Calculated properties

Formula & Space group & System & Functional & Result \\
\hline
monoclinic AgGaSTe & Cc, no. 9 & (0 1 0) facet, 12.7 Å thick film & HSE & calculated minimum direct band gap 2.165 eV \\
tetragonal MgAg5Zn2 & I4/mcm, no. 140 & neutral Ag on the Mg site, 32-atom simulation cell & r2SCAN-L & D(E) averaged from about 0.4 eV below to about 0.4 eV above EF 0.272 states/eV per atom \\